DFT results

## gaseous MnEt(CO)4, name: tetracarbonyl(ethyl)manganese
ωB97M-V//ωB97X-D3(BJ) results
remark: not checked against measurements; the double hybrid and the other functionals disagree
vertical ionisation energy (VIE): 7.96 eV

## cubic yttria (space group Ia-3), Si substituting for Y complexed with an Y vacancy defect (Si_Y–Vac_Y), charge -1, spin 1/2, on the Y site with 6 O at a mean 2.28 Å and the Y site with 6 O at a mean 2.28 Å, about C1 symmetry, nucleus: Y with 6 O at 2.24 to 2.33 Å, 4.96 Å from the atom with the most spin
PBEsol on HSE06 geometries results
remark: this charge is never the stable one
site spin magnetisation (Voronoi-cell integration): 0.003 electrons

## AlN (0001) growth surface, 2×2, with N adatoms and H surface coverage, reaction GaCl3(g) + H* → GaCl2* + HCl(g) (exchange with a surface group; the molecule's Cl atom bonds to the surface group's H atom, and the rest of the molecule stays on the surface) at a surface N adatom, surface cell area 1.00 nm²
ωB97M-V//r²SCAN+rVV10 results
remark: not checked against measurements
reactant adsorption energy (negative if bound): -1.88 eV
net reaction energy including product desorption, from separated reactants to separated products: 0.22 eV

## monoclinic HfO2 (space group P21/c), C on O's site next to La on Hf's site, on the O site with 4 Hf neighbours at a mean 2.20 Å, net spin 0 μB at charge -1 and 1 μB at charge -2, in a metastable form at charge -2
HSE results
remark: a lower electronic state was found; such energies were too low in their lab check
Franck-Condon photoionization energy for electron release from charge -2: 3.83 eV